crystal & space group & case & functional & remark & result \\
\hline
eta2-AlCu & - & - & r2SCAN+SOC & doubtful & DOS within ~0.4 eV of E$_F$ 0.184 states/eV per atom \\
Sc6Al2CN & Fm-3m & - & HSE03 & - & DOS within ~0.4 eV of E$_F$ 0.313 states/eV per atom \\
C1 Cr1 Fe2 Sn1 & P4/mmm, tetragonal & - & hybrid DFT (HSE06) & - & DOS within ~0.4 eV of E$_F$ 0.355 states/eV per atom; spin polarization near E$_F$ -31.11 %; largest local spin magnetic moment μ$_{spin}$ 2.784 μB \\
Cu2 Ir1 Ni1 Sc4 & R-3m, rhombohedral & Fe substitutional on Ni, on 1 of 4 sublattice sites & DFT (r2SCAN) & - & DOS within ~0.4 eV of E$_F$ 0.631 states/eV per atom \\
Fe3C-type Pt$_3$Si & - & Au substitutional on Pt (10-fold site), x_Au = 8.33% & AM05 & - & DOS within ~0.4 eV of E$_F$ 0.343 states/eV per atom \\
Bi1 In1 Mg14 & P-6m2, hexagonal & - & AM05 & - & DOS within ~0.4 eV of E$_F$ 0.432 states/eV per atom \\
As2 Ga1 In3 N2 & Amm2, orthorhombic & Cd substitutional on Ga, on 1 of 4 sublattice sites & v2-sregTM & - & DOS within ~0.4 eV of E$_F$ 0.197 states/eV per atom \\
ordered W$_{1.5}$Mo$_{1.5}$Pt & P4mm, tetragonal & Pd substitutional on Pt (next to 4 Mo and 8 W), on 1 of 8 sublattice sites & DFT (r2SCAN) & - & DOS within ~0.4 eV of E$_F$ 0.768 states/eV per atom \\
Y4Au3Zn & Pmm2 & - & DFT (r2SCAN) & - & DOS within ~0.4 eV of E$_F$ 0.770 states/eV per atom \\
Ag2 Ba8 Pt1 Rh1 & P2/m, monoclinic & neutral Ba-site vacancy (next to 2 Ag and 1 Rh), 24 atoms per supercell & DFT (PBEsol) & - & DOS within ~0.4 eV of E$_F$ 0.691 states/eV per atom \\
Ba1 Bi1 O6 Pt1 & P312, trigonal & neutral H interstitial, 27 atoms per supercell & HSE03+SOC & - & DOS within ~0.4 eV of E$_F$ 0.291 states/eV per atom \\
Co4 Hf3 Si6 Zr3 & Amm2, orthorhombic & Ru substitutional on Co (site 2 of 2), on 1 of 12 sublattice sites & DFT (r2SCAN) & - & DOS within ~0.4 eV of E$_F$ 0.689 states/eV per atom \\
Sc4ZrZn & P4/mmm & Au substituting for Zn, 1 in 4 & DFT (r2SCAN) & - & DOS within ~0.4 eV of E$_F$ 1.237 states/eV per atom \\
C8 Si5 W3 & Pm, monoclinic & - & TM & doubtful: the cell's symmetry or starting geometry may have kept it from a lower structure & DOS within ~0.4 eV of E$_F$ 0.362 states/eV per atom \\
Pd5Sn & R32 & neutral Sn vacancy, 24-atom cell & hybrid DFT (HSE06) & - & DOS within ~0.4 eV of E$_F$ 0.650 states/eV per atom \\
SrZn5 & P6/mmm & - & HSEsol & - & DOS within ~0.4 eV of E$_F$ 0.324 states/eV per atom \\
Ru4 Sc3 V1 & R-3m, rhombohedral & - & BEEF-vdW & - & DOS within ~0.4 eV of E$_F$ 0.635 states/eV per atom \\
In1 La1 Rh1 & P31m, trigonal & neutral La on the In site, 27 atoms per supercell & DFT (PBEsol) & - & DOS within ~0.4 eV of E$_F$ 0.723 states/eV per atom \\
Au5 Sb3 & Pmm2, orthorhombic & neutral Sb-site vacancy (site 1 of 3), 32 atoms per supercell & DFT (r2SCAN) & - & DOS within ~0.4 eV of E$_F$ 0.377 states/eV per atom \\
Ti5ZnGa2 & C2/m & Au substituting for Zn, 1 in 4 & r2SCAN+D3(BJ) & - & DOS within ~0.4 eV of E$_F$ 0.895 states/eV per atom \\
Fe2 Mg1 & Fd-3m, cubic & - & MS-PBEl & - & DOS within ~0.4 eV of E$_F$ 0.880 states/eV per atom; spin polarization near E$_F$ -21.84 %; largest local spin magnetic moment μ$_{spin}$ 2.103 μB \\
Ag1 Lu1 Sn1 & P-62m, hexagonal & Au substitutional on Ag, x_Au = 16.7% & MS-B86bl & - & DOS within ~0.4 eV of E$_F$ 0.185 states/eV per atom \\
Au2 Rh1 Y1 & P4/mmm, tetragonal & Sr substitutional on Y, on 1 of 8 sublattice sites & DFT (PBEsol) & doubtful & DOS within ~0.4 eV of E$_F$ 0.146 states/eV per atom \\
In3 O2 Sr7 & P2/m, monoclinic & - & optB86b-vdW & - & DOS within ~0.4 eV of E$_F$ 0.481 states/eV per atom \\
Ta8 W1 & I4/mmm, tetragonal & neutral Ta-site vacancy (14-fold site), 27 atoms per supercell & r2SCAN+D3(BJ)-ATM & - & DOS within ~0.4 eV of E$_F$ 1.157 states/eV per atom \\
Ni1 Sn3 Sr1 & I4mm, tetragonal & - & hybrid DFT (HSE06) & - & DOS within ~0.4 eV of E$_F$ 0.284 states/eV per atom \\
ordered Sn$_{0.375}$Ge$_{0.375}$Si$_{0.25}$ & Pm, monoclinic & - & DFT (PBEsol) & - & DOS within ~0.4 eV of E$_F$ 0.081 states/eV per atom \\
Ni1 O6 Pt1 Sr2 & R-3, rhombohedral & - & hybrid DFT (HSE06) & - & DOS within ~0.4 eV of E$_F$ 0.082 states/eV per atom \\
epsilon carbide (Fe$_3$C) & - & neutral C-site vacancy, 24 atoms per supercell & DFT (r2SCAN) & - & DOS within ~0.4 eV of E$_F$ 0.699 states/eV per atom; spin polarization near E$_F$ -51.31 %; net μ$_{spin}$ per cell 44.29 μB; largest local spin magnetic moment μ$_{spin}$ 2.803 μB \\
Ba1 N1 Pd1 & P4$_2$/mmc, tetragonal & - & DFT (r2SCAN) & - & DOS within ~0.4 eV of E$_F$ 0.423 states/eV per atom \\
Ca3 Cd4 & Immm, orthorhombic & - & DFT (r2SCAN) & - & DOS within ~0.4 eV of E$_F$ 0.612 states/eV per atom; Voigt–Reuss–Hill shear modulus 16.23 GPa; VRH Young's modulus 41.88 GPa; Hill-averaged Poisson ratio 0.290; polycrystalline longitudinal sound velocity 3.374 km/s; transverse acoustic velocity v$_T$ in polycrystalline form 1.835 km/s \\
Fe5Pd & P2/m & - & DFT (LDA) & - & DOS within ~0.4 eV of E$_F$ 0.987 states/eV per atom; spin polarization near E$_F$ -36.09 %; largest local spin magnetic moment μ$_{spin}$ 2.721 μB \\